Fe2BiSbO8 (space group Immm), uniaxial strain ε = +0.8% along [100]; r2SCAN+rVV10; mean atomic volume: 11.5 A^3/atom